Crystal & Space group & Case & Method & Remark & Result \\
\hline
aniline adsorbed on bare amorphous HfO2 & - & coverage 0.84 per nm², intact & r2SCAN+rVV10 & one small patch, and a learned potential made the glass & shortest interfacial N-Hf bond, adsorbate N to substrate Hf 2.35 angstrom; minimum H-bond length, adsorbate N-H···O (H···acceptor distance) 2.26 angstrom; largest Δd(C-N) on adsorption 0.050 angstrom; largest Δd(N-H) on adsorption 0.018 angstrom \\
a-Ga2O3:O_i & - & - & HISS & a learned potential made the glass; not checked against measurements, and a related check on crystals missed & site-to-site variation (standard deviation) of the 0/-2 defect level 0.19 eV; RMS deviation of E(0/-2) − EV from its site average 0.23 eV \\
SiO2 on Si(111) (model 2) & - & Si dangling bond (backed by three Si, a centre of the Pb family) (charge 0; spin moment 1 μB; 1.6 Å into the Si from the interface; nearest its centre are Si at 0.0 Å, Si at 2.3 Å and Si at 2.3 Å) in a stack & PBEsol on HSE06 geometries & atoms' shifts narrowly missed their lab check; one small model of the interface & change in initial-state Si 2p binding energy caused by the defect at one atom 0.0 Å from its centre 0.16 eV; defect-induced Si 2p core-level binding energy shift (initial-state approximation, mean of 3 atoms at 2.3 Å from the defect centre) 0.03 eV; defect-induced Si 2p core-level binding energy shift (initial-state approximation, mean of 4 atoms at 3.7 Å from the defect centre) 0.01 eV; change in initial-state O 1s binding energy caused by the defect at one atom 3.7 Å from its centre 0.00 eV; change in initial-state O 1s binding energy caused by the defect at one atom 3.8 Å from its centre 0.00 eV; defect-induced Si 2p core-level binding energy shift (initial-state approximation, mean of 2 atoms at 3.8 Å from the defect centre) 0.01 eV \\
O vacancy near the Al2O3/In-terminated InP(001) interface & - & 3.5 Å into the amorphous Al2O3 from interface 1, the upper cation-terminated (001) face of InP against Al2O3, at a site bonded to 3 Al & TASK & one site in one model; a metastable level in HSE06; the same calculation in HSE06 missed its lab check & +1/0 trap level above the InP valence band edge 0.73 eV \\
Sc–O bond cleavage in Sc(OH)2(H2O)-OSc(OH)2(H2O) (a cluster model of Sc2O3) by OH⁻ in aqueous solution & - & 3 further explicit waters, etchant at 1 mol/L, hydrolysis & ωB97M-V/SMD//B3LYP-D4 & this method missed its lab check; includes the metal's uptake of water; the metal may hold too few waters; forms with a further bridge, which can be much lower, were left out & ΔGPC relative to isolated reactants (T = 25 °C) -68.4 kJ/mol \\
InAlP2 & P-4m2 & bismuth incorporated on the indium sublattice & DFT-r2SCAN & - & distance between Bi and its nearest neighbor P in the +2 charge state 2.62 angstrom; displacement of Bi from the lattice site in charge state +2 0.01 angstrom; distance between Bi and its nearest neighbor P in the +1 charge state 2.69 angstrom; displacement of Bi from the lattice site in charge state +1 0.01 angstrom; distance between Bi and its nearest neighbor P in the 0 charge state 2.74 angstrom; displacement of Bi from the lattice site in charge state 0 0.02 angstrom \\
interstitial H near the interface of SiO2 on relaxed Si0.25Ge0.75(001) & - & 1.0 Å into the amorphous SiO2 from interface 2, bonded to 1 Ge + 1 Si at charge +1, bonded to 1 Si at charge -1 & DFT-r2SCAN & one site in one model; shallow levels aren't counted; its depth differs with its charge & thermodynamically stable charge state for EF at the Si0.25Ge0.75 valence band maximum 1 e; stable charge state for the Fermi level at the Si0.25Ge0.75 conduction band minimum -1 e \\
aqueous cleavage of the Si-O bond of Si(SiH3)3-OH (a cluster model of silicon) by F⁻ & - & 3 further explicit waters, etchant at 1 mol/L, associative path & LC-ωPBE-D3(BJ)/SMD//B3LYP-D4 & this method missed its lab check; in ωB97M-V/SMD it lies below a neighboring minimum, so is no barrier from that side & G(TS2) − ΣG(isolated reactants) for Si–O bond breaking with 2 H transfers at 25 °C 88.2 kJ/mol \\
the aqueous cleavage of the Si-N bond of SiF3-NHSiH3 (a cluster model of silicon nitride) by water (helped by H2SO4) & - & 3 further explicit waters, etchant at 1 mol/L, its parts already together, associative path & PBE0-D3(BJ)/SMD//B3LYP-D4 & this method missed its lab check; no saddle was found, so a constrained structure stands in for it; in ωB97M-V/SMD it lies below a neighboring minimum, so is no barrier from that side & free energy of TS1 (Si–O formation with H transfer) relative to the isolated reactants at 25 °C 38.7 kJ/mol \\
InGaZnO4 (amorphous, low density, 5.53 g/cm³) & - & O atom (bonded to 2 Ga and 1 Zn; 2.80 Å from the defect) at two interstitial H from a split H2 (charge 0; as one H on metal and a hydroxyl; the metals nearest to either H are Zn at 1.6 Å, Ga at 2.4 Å, Zn at 2.5 Å, Ga at 2.6 Å and Zn at 2.7 Å) & DFT-r2SCAN & not checked against measurements; a learned potential made the glass; with the core hole its sign may differ & ΔEB(O 1s, initial state) with respect to the pristine-film O average -0.25 eV; initial-state O 1s core-level binding energy shift relative to the same atom in the defect-free structure 0.24 eV \\
HF etching step in water breaking the Si-O bond of SiF-O at a corner of the otherwise H-capped prism Si6O9, on the edge between its two triangles, a cluster model of SiO2 & - & 3 further explicit waters, etchant at 1 mol/L, associative path & ωB97M-V/C-PCM//B3LYP-D4 & this method missed its lab check & free energy of the Si–O bond-breaking transition state TS4 relative to the isolated reactants at 25 °C 47.1 kJ/mol; ΔGPC relative to isolated reactants (T = 25 °C) 28.7 kJ/mol \\
interstitial Si near the interface of HfO2/SiO2 on Si(001) & - & 1.7 Å into the amorphous SiO2 from interface 2, the first interface of SiO2 with HfO2, bonded to 2 O at charge +2, bonded to 3 O + 1 Si at charge 0 & DFT-HSE06 & one site in one model; this method missed its lab check & isotropic Si-29 hyperfine coupling constant of the atom with the largest spin density, charge state +1 -128.6 MHz \\
amorphous InGaZnO_x (In/Ga/Zn molar ratio 2/1/3) & - & O atom (neighbours Zn at 1.86 Å (which has 4 O), Zn at 1.90 Å (4 O), In at 2.09 Å (5 O)), defect-free, quenched sample 3, 1 eV broadening, energy scale calibrated to ZnO's measured peak & r2SCAN with half a core hole & not checked against measurements; a learned potential made the glass & O K-edge absorption intensity at the top of peak 1 of 2 (as a cross section) 1.13 Mb; σ_peak (O K-edge, 2nd of 2 peaks) 0.61 Mb \\
diamond cubic elemental silicon & Fd-3m & complex of an interstitial lithium atom and a substitutional platinum impurity, charge -1, spin 1, about Cs symmetry, nucleus: Si with 4 Si at 2.36 Å, 5.96 Å from the atom with the most spin, mean of 4 alike & PBEsol on HSE06 geometries & the ground state is unsure; sensitive to the k-mesh & spin-up minus spin-down electron count in the atom's Voronoi cell 0.026 electrons \\
H-passivated Si0.5Ge0.5(100)-2×1 surface with one H atom per dimer atom & - & gain peak (mostly the wag of CH2 bonded to C and N) in the infrared difference spectrum (after less before, reacting groups only, field normal to the surface, 20 cm-1 line width) of the step Si-H* + Hf(NEtMe)4 → Si-Hf(NEtMe)3* + HNEtMe, 1.2 nm² cell & r2SCAN+rVV10 & one random arrangement of the alloy; the product may have lower forms & harm. freq. 1369 cm⁻¹ \\
Mg at the coincidence interface of Ir(111) with N-terminated TiN(111) & - & one solute atom per 1.02 nm², matched at 16:13 surface cells, rotated by 13.9°, TiN strained by 0.8% and 0.8% & RPBE & not checked against measurements; an idealized interface, with no sites tried inside the TiN & E_seg,min (from a bulk Ir substitutional site, negative if bound) -1.25 eV \\
deposition of solid W from WCl5 vapor and 5/6 equiv of gaseous (CH3)3CNH2 with 5/6 CH3CCH, 5/6 HCN and 5 HCl as gas-phase byproducts & - & - & optB88-vdW//rev-vdW-DF2 & this method missed its lab check, putting depositions too far uphill & ΔE_rxn (electronic) 5.46 eV; Gibbs reaction energy at 200 °C, all gases at 1 bar each 1.55 eV; Gibbs reaction energy at 300 °C, all gases at 1 bar each 0.87 eV; Gibbs reaction energy at 400 °C, all gases at 1 bar each 0.19 eV \\
one F atom on free-standing monolayer h-BN with a Stone-Wales defect & - & the relaxed defect's two sides differ, and one is called the upper, where it lands from below & HSE06-D3(BJ) on r2SCAN+rVV10 geometries & the atom heals the defect & total magnetic moment μ_tot (spin contribution) 1 μB; computed band gap at Γ for a periodic sheet of 72 atoms 2.75 eV \\
gaseous Ti(OtBu)3 & - & name: tris(tert-butoxo)titanium & binary-encounter-Bethe (BEB) theory on G0W0 levels//ωB97X-D3(BJ) & not checked against measurements & electron-impact ionization rate constant (Maxwellian EEDF, Te = 2 eV) 1e-15 m³/s; electron-impact ionization rate constant (Maxwellian EEDF, Te = 3 eV) 8.3e-15 m³/s; electron-impact ionization rate constant (Maxwellian EEDF, Te = 5 eV) 5.5e-14 m³/s; electron-impact ionization rate constant (Maxwellian EEDF, Te = 10 eV) 3e-13 m³/s \\
θ-aluminium oxide & - & complex of an oxygen vacancy defect and silicon incorporated on the aluminum sublattice, charge 0, spin 1/2, on the Al site with 4 O at a mean 1.77 Å and the O site with 3 Al at a mean 1.79 Å, about C1 symmetry, nucleus: Si with 3 O at 1.70 to 1.75 Å and 1 Al at 2.45 Å, part of the defect, 3.27 Å from the atom with the most spin & DD-PBE0 on HSE06 geometries & the isotropic part lacks core polarization & ²⁹Si Fermi contact term -397 MHz; silicon-29 dipolar hyperfine coupling constant (A∥ − A_iso)/2 -23.2 MHz \\
S-decorated O vacancy near the interface of amorphous SiO2 on amorphous InGaZnO4 & - & 0.3 Å into the amorphous SiO2 from interface 1 & DFT-r2SCAN & one site in one model; shallow levels aren't counted; includes a wider rearrangement of the stack; a charge that is stable in HSE06 wasn't tried in r2SCAN; its depth differs with its charge & thermodynamically stable charge state with EF at the valence band maximum of amorphous InGaZnO4 2 e; stable charge state at the CBM of amorphous InGaZnO4 0.00 e \\
amorphous oxide of In and Ga in the atomic ratio 2:1 & - & In atom (bonded to 7 O at 2.10 to 2.43 Å), defect-free, quenched sample 4 & HSE06 on r2SCAN geometries & such values missed their lab check, which had only other elements; a learned potential made the glass; the sign means little, as η is near 1 & ¹¹⁵In quadrupole coupling C_Q (eQV_zz/h) -236 MHz \\
bixbyite indium sesquioxide & - & oxygen–indium divacancy, on the In site with 6 O neighbours at a mean 2.19 Å, net spin 2 μB at charge +3 and 1 μB at charge +2 & DD-r2SCAN & the same atoms are lower as another defect; the host also self-traps holes; such barriers missed their lab check, and real ones can be far lower & hole capture barrier Eb (classical, CCD, initial charge state q = +2) 0.01 eV; hole capture barrier from Marcus theory (initial charge state +2) 0.01 eV \\
a free-standing (101) film of 4 cation layers cut from anatase (I41/amd) TiO2 & - & 2×1 cell, with 1 × (O replaced by 2 Cl) on each face per 39 Å² cell & r2SCAN+rVV10 & not checked against measurements & mean d(cation–Cl) for 1-coordinate Cl at the surface 2.22 angstrom; mean q_Bader of surface Cl bound to 1 cation -0.52 e; mean bond distance from surface Cl to its 2 nearest-neighbor cations 2.47 angstrom; average Bader charge on surface Cl atoms bonded to 2 cations -0.58 e; mean bond distance from surface O to its 2 nearest-neighbor cations 1.81 angstrom; average Bader charge on surface O atoms bonded to 2 cations -1.00 e \\
tetragonal strontium titanium oxide & I4/mcm & vanadium incorporated on the titanium sublattice, charge 0, spin 1/2, about C1 symmetry, nucleus: O with 1 Ti at 1.89 Å, 1 V at 2.02 Å and 2 Sr at 2.69 to 2.70 Å, 2.02 Å from the atom with the most spin & DD-PBE0 on HSE06 geometries & some of the distortion may be the host's own & ¹⁷O Fermi contact term 1.36 MHz; electron–nuclear dipolar coupling constant T for ¹⁷O (A∥ = A_iso + 2T) -0.46 MHz; ¹⁷O nuclear quadrupole coupling e²Qq/h -1.34 MHz; spin-up minus spin-down electron count in the atom's Voronoi cell -0.009 electrons \\
platinum dialuminide (PtAl2) & Fm-3m & zirconium incorporated on the platinum sublattice & optB86b-vdW on r2SCAN geometries & not checked against measurements & heat of solution of zirconium (references: bulk Zr and bulk Pt) 4.27 eV \\
ZrO2:(Si,Ce) in the polar Pca2₁ phase, on 3.12% and 3.12% of cation sites respectively & - & stress-free, one quasi-random Zr30SiCeO64 cell, uniform polarization reversal with oxygen crossing the cation planes, through Pbcm & DFT (LDA) & the same calculation in r2SCAN+rVV10 missed its lab check; real films switch at far lower fields & intrinsic coercive field for forward switching, from the steepest slope of the energy path 16.8 MV/cm; ideal coercive field from the steepest point of the switching energy profile, backward 14.7 MV/cm \\
gaseous Sc(tBu)Cl2 & - & name: (tert-butyl)dichloroscandium & G0W0@ωB97X-D3(BJ)//ωB97X-D3(BJ) & not checked against measurements & EB of occupied level 1 (numbered from the HOMO, degenerate levels grouped) 8.6 eV; EB of occupied level 2 (numbered from the HOMO, degenerate levels grouped) 11.4 eV; EB of occupied level 3 (numbered from the HOMO, degenerate levels grouped) 11.6 eV; EB of occupied level 4 (numbered from the HOMO, degenerate levels grouped) 12.0 eV; EB of occupied level 5 (numbered from the HOMO, degenerate levels grouped) 12.4 eV; EB of occupied level 6 (numbered from the HOMO, degenerate levels grouped) 12.5 eV \\
amorphous oxide of In and Zn in the atomic ratio 1:5 & - & O atom (bonded to 5 Zn; to 4 Zn without the defect; 3.57 Å from the defect) at interstitial H (charge -1; as a hydroxyl; nearest metals Zn at 2.0 Å, Zn at 2.3 Å, Zn at 2.5 Å, Zn at 2.5 Å and Zn at 2.8 Å) & HSE06 on r2SCAN geometries & such values missed their lab check; a learned potential made the glass; it may ionize in a larger cell; metals trap two of the electrons, and in HSE06 such forms are almost never as stable as charge +1 & C_Q(¹⁷O) 2.82 MHz \\
4H-carborundum & - & complex of a carbon self-interstitial and phosphorus incorporated on the carbon sublattice, on the hexagonal site of C, net spin 1 μB at charge 0 and 0 μB at charge -1 & DFT-r2SCAN & such values missed their lab check & Franck–Condon relaxation energy in charge state 0 after a vertical transition from charge state -1 0.38 eV; SHR in charge state 0, from the geometry of charge state -1 6.1; energy of the effective phonon mode at charge 0, 1D configuration coordinate for the 0/-1 transition 56 meV; Franck–Condon relaxation energy in charge state -1 after a vertical transition from charge state 0 0.35 eV; SHR in charge state -1, from the geometry of charge state 0 5.3; energy of the effective phonon mode at charge -1, 1D configuration coordinate for the 0/-1 transition 57 meV \\
amorphous InGaZnO_x (In/Ga/Zn molar ratio 2/3/1) & - & Ga atom (neighbours O at 1.80, 1.84, 1.87 and 1.90 Å; nearest metal In at 3.04 Å; 4.0 Å from the defect) at an O vacancy with one H 2.3 Å away (charge 0; as H on metal; the missing O was bonded to 2 In and 1 Ga; the metals nearest to the vacant site are Ga at 1.6 Å, In at 1.9 Å, In at 3.3 Å, In at 3.4 Å and Ga at 3.6 Å) & HSE06 on r2SCAN geometries & not checked against measurements; a learned potential made the glass; this method's Ga and In couplings were 30 to 70% too small in two measured radicals; the isotropic part lacks core polarization; this form is never the stable one in HSE06 & Fermi contact term of the ⁶⁹Ga nucleus 40.1 MHz; ⁶⁹Ga principal HFCC (smallest in magnitude) 38.3 MHz; principal ⁶⁹Ga hyperfine coupling constant of intermediate magnitude 38.5 MHz; principal ⁶⁹Ga HFCC (largest in magnitude) 43.5 MHz \\
diffusion of the pair of substitutional Cu and a vacancy on Al sites along the Σ3 (111)[1-10] symmetric tilt grain boundary in CsCl-type IrAl & - & - & DFT-r2SCAN & not checked against measurements & ΔEm ([1-10]) 1.12 eV; ΔEm ([11-2]) 1.12 eV; migration barrier along the easiest direction, referenced to bulk -1.49 eV; migration barrier in the easiest direction minus the bulk's, plus the segregation energy 1.15 eV \\